When a trivalent silicon defect bonded to three oxygen atoms near the SiO₂/Si(001) interface in model 2 (2.6 Å into the amorphous SiO2 from interface 1, total charge 0, reaction: Si• + HF → Si-F + H) is calculated with HISS (remark: one path at one site in one model; the released atom ends up bonded, not free; may include a change elsewhere in the stack; not checked against measurements), the energy at the top of the minimum-energy path relative to the unreacted neutral dangling bond and isolated HF is 0.88 eV and the E(separated products) − E(separated reactants) is -1.18 eV.